Calculated properties

* O12Sb3TlZn4 (R3, no. 146): DFT (r2SCAN) Tl 6s PDOS per atom integrated over occupied states 1.9, DOS-weighted average of E − E_VBM over occupied Tl 6s states -2.60 eV, Tl 6p PDOS per atom integrated over occupied states 0.6, DOS-weighted average of E − E_VBM over occupied Tl 6p states -3.21 eV, Zn 3d PDOS per atom integrated over occupied states 9.9, DOS-weighted average of E − E_VBM over occupied Zn 3d states -4.58 eV